Simulation summary

LaYO2Te (I4mm) | DFT (r2SCAN) | volume 20.8 Å³/atom
Cs3KBa3Zn4Sn4Te17 (R3m) | r²SCAN+rVV10 | volume 42.1 Å³/atom
Bi3Os2ReO11 (Pnnn) | DFT (r2SCAN) | volume 12.1 Å³/atom
Sc3S4 (I4/mmm) | r²SCAN+rVV10 | volume 19.5 Å³/atom
Nb8InSb (P4/m) | DFT (r2SCAN) | volume 18.8 Å³/atom
MgMnB4 (Cmmm) | DFT (r2SCAN) | volume 8.7 Å³/atom
CoTi3I2 (P6_3mc) | DFT (r2SCAN) | volume 23.8 Å³/atom
AcCd2 (Imma) | DFT (r2SCAN) | volume 29.6 Å³/atom